{"compound": "CuAl7", "space_group": "Fm-3m", "system": "Ag substituting for Cu, 25% Ag", "method": "LDA", "remark": "doubtful: the k-mesh, or the interpolation on it, may be too coarse", "density of states N(E) averaged over approximately EF ± 0.4 eV [states/eV per atom]": 0.357}
{"compound": "CdSn2I6", "space_group": "C2/m", "system": "sheet, 1 layer", "method": "LDA", "remark": "doubtful: it includes the strain energy of another functional's geometry", "enthalpy of formation [eV per atom]": -0.81}
{"compound": "In2S3", "space_group": "Cmc21", "method": "r²SCAN+D3(BJ)", "hole effective mass (harmonic mean over directions) [mₑ]": 0.809}
{"compound": "RbNa5As2 (010)", "space_group": "Immm, no. 71", "system": "8.9 Å thick layer", "method": "HSE06", "computed minimum vertical band gap [eV]": 0.706}
{"compound": "Heusler Rh2NiSn (110)", "system": "8.6 Å thick layer", "method": "PBEsol", "surface energy [J/m2]": 1.74}
{"compound": "Sc2Ge3S3Te3", "space_group": "R3m, no. 160", "method": "rVV10", "enthalpy of formation [eV per atom]": -0.76}
{"compound": "Fe2Pd8Al (001)", "space_group": "C2/m, no. 12", "system": "5.8 Å thick layer", "method": "EAM (force field)", "surface energy [J/m2]": 1.93}
{"compound": "Cu8AgPd5In6Sn4", "space_group": "Pm, no. 6", "method": "PBEsol", "volume per atom [Å³ per atom]": 18.6}
{"compound": "V3W6Cr2", "system": "(110) surface slab, approximately 8 Å thick, indexed in the ordered unit cell, with Mo on the outermost Cr sites", "method": "PBEsol", "density of states N(E) averaged over approximately EF ± 0.2 eV [states/eV per atom]": 0.800}
{"compound": "Mn2Co (001)", "space_group": "I41/amd, no. 141", "system": "15.6 Å thick layer", "method": "PBEsol", "remark": "not the ground state; doubtful", "density of states N(E) averaged over approximately EF ± 0.2 eV [states/eV per atom]": 0.997, "spin polarization near the Fermi level [%]": 2.50, "largest local spin magnetic moment μ_spin [μB]": 3.185}
{"compound": "ThCr2Si2-type SmCo2Si2 (101)", "system": "10.8 Å thick layer", "method": "PBEsol", "density of states N(E) averaged over approximately EF ± 0.2 eV [states/eV per atom]": 2.245, "spin polarization near the Fermi level [%]": 69.48, "largest local spin magnetic moment μ_spin [μB]": 5.542}
{"compound": "tialite (Al2TiO5)", "system": "Cr-on-Ti substitution (CrTi), 1 out of 6", "method": "r²SCAN+rVV10", "total spin moment per cell [μB]": 2, "largest local spin magnetic moment μ_spin [μB]": 1.703}
{"compound": "ScAlO3 perovskite", "space_group": "Pnma", "system": "Ta substituting for Al, 25% Ta", "method": "HSE06", "computed widest DOS gap near the Fermi level EF [eV]": 4.026, "computed energy gap between occupied and unoccupied states [eV]": 1.301}
{"compound": "NaCd2InS4 (100)", "space_group": "I-42m, no. 121", "system": "15.1 Å thick layer", "method": "LDA", "electron affinity [eV]": 4.72}
{"compound": "Ti10CuSb5", "space_group": "C2, no. 5", "system": "neutral Ti vacancy (VTi) (15-fold site), 32-atom supercell, referenced to the pure elements", "method": "LDA", "remark": "doubtful: it includes the strain energy of another functional's geometry", "formation energy E_f [eV]": 1.99}
{"compound": "full-Heusler NbNi2Sn", "system": "neutral Nb vacancy (VNb), supercell size: 32 atoms", "method": "r²SCAN+rVV10", "remark": "doubtful", "density of states N(E) averaged over approximately EF ± 0.4 eV [states/eV per atom]": 0.520}
{"compound": "W3Ru3Pt2", "space_group": "Pmmm, no. 47", "system": "neutral Pt on the W site (PtW) (next to 4 Pt, 4 Ru and 4 W), 32-atom supercell, referenced to the pure elements", "method": "PET-OMat-S (machine-learned potential)", "formation energy E_f [eV]": -0.09}
{"compound": "Ca4Fe4P4CN3", "space_group": "I4mm", "method": "r2SCAN", "density ρ [g/cm^3]": 4.312, "nearest-neighbor distance averaged over all atoms [Å]": 1.975, "a-axis lattice constant [Å]": 5.149, "unit-cell parameter c [Å]": 16.31, "mean shortest distance from N to any other atom [Å]": 1.641, "mean shortest distance from C to any other atom [Å]": 1.682}
{"compound": "Tl2PdClBr3 (010)", "space_group": "Amm2, no. 38", "system": "20.2 Å thick layer", "method": "r2SCAN", "electron affinity [eV]": 4.16}
{"compound": "MgLaAgIn", "space_group": "F-43m, no. 216", "system": "Sn-on-In substitution (SnIn), 1 out of 8", "method": "PET-OMat-S (machine-learned potential)", "substitutional energy [eV]": -0.39}
{"compound": "MoCo2Al (110)", "space_group": "P4/mmm, no. 123", "system": "3.8 Å thick layer", "method": "MS1", "E_vac − EF [eV]": 4.53}
{"compound": "Sc3TaNb2C6 (010)", "space_group": "C2/m, no. 12", "system": "14.3 Å thick layer", "method": "r2SCAN", "nearest-neighbor distance averaged over all atoms [Å]": 2.183, "z_max − z_min of the slab's atomic positions [Å]": 12.75, "shortest nearest-neighbor distance [Å]": 2.050}
{"compound": "TaTi2O6", "space_group": "P42/mnm, no. 136", "method": "HSE06", "largest local spin magnetic moment μ_spin [μB]": 0.379}
{"compound": "Ti5V3O16", "space_group": "P1, no. 1", "method": "BEEF-vdW", "remark": "doubtful: it includes the strain energy of another functional's geometry", "ΔH_mix relative to TiO2 (Pbca) and VO2 (Pbca) [meV per atom]": 15.20}